First-principles data

PBEsol on HSE06 geometries gives Mg at the Hf position paired with an interstitial Cu atom in monoclinic HfO2 in P21/c (q = 0, S = 1/2, approximately C1 symmetry) a N↑ − N↓ summed over all Cu atoms of 0.53 electrons, a N↑ − N↓ summed over all Hf atoms of 0.01 electrons, a N↑ − N↓ summed over all Mg atoms of 0.00 electrons and a N↑ − N↓ summed over all O atoms of 0.47 electrons.
PBEsol on HSE06 geometries gives a Si dangling bond (backed by three Si, a model of the Pb1 centre) with added O (charge -1; 0.2 Å into the Si from the interface; nearest its centre are O at 0.8 Å, Si at 0.8 Å and Si at 2.4 Å) in a stack of (001)Si/Si4O5N2 structure (remark: atoms' shifts narrowly missed their lab check; one small model of the interface) a defect-induced initial-state Si 2p core-level shift for one atom 4.0 Å from the defect center of -0.49 eV, a defect-induced initial-state O 1s core-level shift for one atom 4.0 Å from the defect center of -0.25 eV, a defect-induced initial-state N 1s core-level shift for one atom 4.3 Å from the defect center of -0.93 eV, a defect-induced initial-state Si 2p core-level shift for one atom 4.3 Å from the defect center of -0.23 eV and a defect-induced initial-state Si 2p core-level shift for one atom 4.5 Å from the defect center of -0.59 eV.
r²SCAN on HSE06 geometries gives Be at the Al position paired with Ca at the Al position in wurtzite AlN (charge -1, spin 1/2, about C1 symmetry, nucleus: Al with 4 N at 1.85 to 1.92 Å, 1.92 Å from the atom with the most spin) (remark: the isotropic part lacks core polarization) a ²⁷Al Fermi contact coupling A_iso of -23.0 MHz and a b(²⁷Al) = (A∥ − A_iso)/2 of 0.70 MHz.
HSE06 hybrid DFT predicts that Si at the As position paired with a vacancy on the Ga sublattice in zinc-blende GaAs in F-43m (charge -1, spin 1/2, about Cs symmetry, nucleus: As with 3 Ga at 2.46 Å, with the most spin) (remark: this charge is never the stable one; the isotropic part lacks core polarization; in a test radical the isotropic part was over 25% off the all-electron value) has a ⁷⁵As hyperfine principal component A1 (ordered by increasing magnitude) of 116 MHz, a ⁷⁵As hyperfine principal component A2 (ordered by magnitude) of 118 MHz and a ⁷⁵As principal hyperfine coupling constant of largest magnitude of 696 MHz.